{"compound": "Ag5Pb2O6", "space_group": "P-31m, #162", "method": "r²SCAN", "DOS within ~0.4 eV of E_F [states/eV per atom]": 0.107}
{"compound": "Ba2SrSn3O9", "space_group": "P-3m1, #164", "method": "rigid-ion Morse (force field)", "remark": "without LO-TO splitting", "highest-frequency Γ mode without LO–TO splitting [1/cm]": 808}